Calculated properties

With LDA, we obtain for the (11-20) O3-potassium chromium disulfide surface (7.2 Å thick layer) a largest spin moment on one atom of 3.381 μB.